α-cristobalite SiO2(101) with a single-silanol density of 4.9 nm⁻², band of the antisymmetric Hf-Cl stretch of Cl bonded to Hf (one mode per cell) at the reacting site after the step Ga-O-H* + HfCl4 → Ga-O-HfCl3* + HCl (earlier: GaMe3 binds at O-H and loses Me as CH4, then H2O replaces the grafted group's Me with OH, releasing CH4 (twice)), computational cell 1.6 nm² in area / DFT-PBEsol (remark: such values missed their lab check in r2SCAN+rVV10; another conformer than in r2SCAN+rVV10; the product may have lower forms; less sure, as it couples to atoms that were held) / harmonic vibrational wavenumber ν̃: 363 cm-1
bare Si(001)-2×1, band of the Si-H stretch of SiH bonded to three Si (one mode per cell) at the reacting site after the step SiH3Cl(g) → SiH2Cl* + H* (at neighbouring atoms of two dimers in one row (bare Si and bare Ge)), computational cell 2.4 nm² in area / DFT-PBEsol (remark: the product may have lower forms) / harmonic vibrational wavenumber ν̃: 2085 cm-1
polar orthorhombic hafnium oxide (space group #29), (N_O + Zr_Hf) complex, charge +3, at a 3-fold site of O, C1 symmetry, local vibrational mode: the highest of 2, mainly a stretch of O-N / RPBE at r²SCAN's lattice (remark: its lab check passed, but had no case like this) / ω_harm: 912 cm-1
OH-terminated amorphous InGaZnO4 (6.9 OH nm⁻²), band of the bend of OH bonded to Ga (the higher in wavenumber of 2 such; one mode per cell) at the reacting site before the step O-H* + HfCl4 → O-HfCl3* + HCl, computational cell 1.2 nm² in area / r²SCAN+rVV10 (remark: such values missed their lab check in r2SCAN+rVV10; one small patch, and a learned potential made the glass) / harmonic vibrational wavenumber ν̃: 987 cm-1 / vibrational wavenumber in the harmonic approximation with hydrogen exchanged for deuterium: 732 cm-1
β-Si3N4(0001) with NH2 and NH coverages of 6.0 and 6.0 nm⁻², band of the antisymmetric N-H stretch of weakly hydrogen-bonded NH2 bonded to Si (one mode per cell) at the reacting site before the step N-H* + SiHCl3 → N-SiHCl2* + HCl, computational cell 1.5 nm² in area / r²SCAN+rVV10 (remark: such values missed their lab check in r2SCAN+rVV10) / harmonic vibrational wavenumber ν̃: 3601 cm-1 / vibrational wavenumber in the harmonic approximation with hydrogen exchanged for deuterium: 2654 cm-1